GGA-PBEsol gives AlCdB4 (space group No. 71) a phonon-limited resistivity at 300 K of 6 μΩ cm.